Calculated properties

| compound | symmetry | method | result |
|---|---|---|---|
| Fe4Pd3Au | I4/mmm | DFT (r2SCAN) | density 10.97 g/cm³; energy relative to competing phases 44 meV per atom; cohesive energy Ec 4.37 eV per atom; total density of states (TDOS) at EF 0.58 per eV per atom |
| barium rhenium osmium silicide (BaReOs3Si4) | Cm | DFT (r2SCAN) | density 10.62 g/cm³; cohesive energy Ec 6.24 eV per atom; total density of states (TDOS) at EF 0.435 per eV per atom |
| indium telluride (InTe3) | Im-3m | r2SCAN+rVV10 | density 6.69 g/cm³; energy relative to competing phases 130 meV per atom; cohesive energy Ec 2.68 eV per atom; total density of states (TDOS) at EF 0.55 per eV per atom |
| CAsOF7 | Cm | r2SCAN+rVV10 | density 3.07 g/cm³; energy relative to competing phases 27 meV per atom; cohesive energy Ec 4.02 eV per atom |
| MgInGa2 | P4/mmm | DFT (r2SCAN) | density 5.77 g/cm³; energy relative to competing phases 92 meV per atom; cohesive energy Ec 2.47 eV per atom; total density of states (TDOS) at EF 0.35 per eV per atom |
| sodium lanthanum oxide (Na2LaO2) | P-3m1 | r2SCAN+rVV10 | density 3.56 g/cm³; energy relative to competing phases 69 meV per atom; cohesive energy Ec 4.71 eV per atom; total density of states (TDOS) at EF 0.10 per eV per atom |
| SnGe3Se4 | R3m | r2SCAN+rVV10 | density 5.63 g/cm³; energy relative to competing phases 63 meV per atom; cohesive energy Ec 3.55 eV per atom |
| calcium magnesium nitride (CaMgN2) | R-3m | DFT (r2SCAN) | density 2.81 g/cm³; energy relative to competing phases 52 meV per atom; cohesive energy Ec 4.15 eV per atom |
| lithium gallium arsenide (LiGaAs4) | F222 | r2SCAN+rVV10 | density 4.72 g/cm³; energy relative to competing phases 34 meV per atom; cohesive energy Ec 3.12 eV per atom |
| titanium oxide (Ti3O4) | I4_1md | r2SCAN+U | density 4.29 g/cm³; energy relative to competing phases 56 meV per atom |
| titanium tungsten rhenium silicide (Ti3W2ReSi12) | P6_422 | DFT (r2SCAN) | density 7.09 g/cm³; energy relative to competing phases 21 meV per atom; cohesive energy Ec 5.62 eV per atom; total density of states (TDOS) at EF 0.45 per eV per atom |
| aluminum antimonide (AlSb3) | P3m1 | r2SCAN+rVV10 | density 5.35 g/cm³; energy relative to competing phases 111 meV per atom; cohesive energy Ec 3.04 eV per atom |